Simulation summary

PBE+U predicts that KGdMo2O8 (P-1) has a formation energy of -2.6 eV per atom.

PET-MAD-S 1.6 (machine-learned potential) predicts that InHF2 (P4/mmm) has a volume of 16 Å³ per atom.